Computed values

MgGeAs2(100)/ZnGeAs2(100) stack, lattice match 2
functional: r2SCAN+rVV10
distance between the closest film and substrate atoms: 2.40 Å

andalusite-type Al2SiO5(101)/Ru(0001) interface
functional: r2SCAN+rVV10
remark: this method failed a lab check: a work of adhesion's change between two substrates
ideal work of separation: 1.15 J m-2
Wad (capped at 2γ_metal): 1.15 J m-2
Young contact angle θY: 130 °

BeO(11-20)/GaSb(110) heterojunction
functional: r2SCAN+rVV10 with HSE06 band edges
valence band discontinuity ΔEv (positive if higher in BeO): -3.91 eV
conduction band discontinuity ΔEc (positive if higher in BeO): 5.07 eV

Cu3Al(001)/GaP(110) stack
functional: r2SCAN+rVV10
shortest nearest-neighbor distance across the interface: 2.21 Å
interface dipole potential step ΔV: -0.02 eV

LuIr2(100)/monoclinic HfZrO4(001) [ferroelectric hafnia (100)] stack
functional: r2SCAN+rVV10
remark: this method failed a lab check: work of separation
ideal work of separation: 2.34 J m-2

Te impurity on the As site at the Ag(110)/GaAs(110) interface, sheet concentration of 2.2×10¹⁴ atoms/cm²
functional: DFT-HSE06
remark: a lone dopant may differ; an idealized interface; the same calculation in r2SCAN failed its lab check on Si and Ge
electron barrier height: 0.81 eV
Schottky barrier height for holes: 0.54 eV

Sn(100)/SrTiO3(100) stack
functional: r2SCAN+rVV10
shortest nearest-neighbor distance across the interface: 2.23 Å
interface dipole potential step ΔV: 2.40 eV

Mo2C(101)/cubic ZrO2(111) stack
functional: r2SCAN+rVV10
remark: this method failed a lab check: work of separation
ideal work of separation: 1.86 J m-2

W(110) on Li2O(111) (antifluorite structure)
functional: r2SCAN+rVV10
interface distance d_int: 2.73 Å

Zr2Ga on an AlGaN2(0001) substrate
functional: r2SCAN with HSE06 band edges
remark: this method failed its lab check
φBn: 0.57 eV
φBp: 3.61 eV

film of crystalline Ir3Ta on ZrO2, interfacial oxygen 2 nm⁻²
functional: DFT-r2SCAN
remark: a learned potential made the glass
Φm of the separated electrode: 5.518 eV
work per unit area to separate the interface without relaxation: 3.392 J m-2

amorphous Al0.7Zr0.3O1.2N0.3 on 4H-SiC
functional: dielectric-dependent PBE0
remark: a learned potential made the glass
calculated band gap of the dielectric: 5.180 eV

orthorhombic perovskite-type NaTaO3(120)/Mo(110) interface
functional: r2SCAN+rVV10
remark: this method failed a lab check: a work of adhesion's change between two substrates
ideal work of separation: 1.63 J m-2
Wad (capped at 2γ_metal): 1.63 J m-2
Young contact angle θY: 121 °

film of Hf0.7B0.3O1.85 on GaN
functional: dielectric-dependent PBE0
remark: a learned potential made the glass
calculated band gap of the dielectric: 6.813 eV

Ti3Al(0001)/Ta5N6(0001) stack
functional: r2SCAN+rVV10
ideal work of separation: 2.64 J m-2
shortest nearest-neighbor distance across the interface: 2.93 Å
contact potential difference Φ(Ti3Al) − Φ(Ta5N6): 0.16 eV

film of CoY on HfO2
functional: DFT-r2SCAN
remark: a learned potential made the glass; this method failed a lab check: effective work function on HfO₂
Φm,eff: 3.390 eV

Pmc21 ScAlN2(100) [wurtzite (11-20)] on P212121 GeF2(101)
functional: r2SCAN+rVV10 with HSE06 band edges
valence band discontinuity ΔEv (positive if higher in ScAlN2): 1.97 eV
conduction band discontinuity ΔEc (positive if higher in ScAlN2): 1.04 eV

NbP(101)/BeS(110) stack
functional: r2SCAN+rVV10
remark: this method failed a lab check: work of separation
ideal work of separation: 0.63 J m-2

crystalline Zr3TaC4 on amorphous ZrO2 with 7 O/nm² between them
functional: DFT-r2SCAN
remark: a learned potential made the glass; this method failed its lab check
Φm,eff: 3.583 eV

GaAs0.25Sb0.75/GaSb, pseudomorphic on GaSb(001)
functional: HSE06 with spin–orbit coupling
conduction band discontinuity ΔEc (positive if higher in GaSb): 0.293 eV
valence band discontinuity ΔEv (positive if higher in GaAs0.25Sb0.75): -0.029 eV
calculated bandgap of GaAs0.25Sb0.75: 0.325 eV
calculated bandgap of GaSb: 0.589 eV

Fm-3m HfN(100) on P63/mmc BN(0001)
functional: r2SCAN+rVV10 with HSE06 band edges
remark: this method failed a lab check: a barrier's change between two metals on one substrate
φBn: 0.73 eV
φBp: 4.78 eV

VIr3 on an AlGaN2(10-10) substrate
functional: r2SCAN with HSE06 band edges
remark: this method failed its lab check
φBn: 2.08 eV
φBp: 2.10 eV

vertical SnSe/PbI2 heterostructure of monolayers
functional: r2SCAN+rVV10
interlayer binding energy per unit area: 13.09 meV/Å²
vertical distance between the layers: 3.558 Å
potential step due to the interface dipole: 0.077 eV

Tb(0001)/CuScS2(11-20) stack
functional: r2SCAN+rVV10
remark: this method failed a lab check: work of separation
ideal work of separation: 2.01 J m-2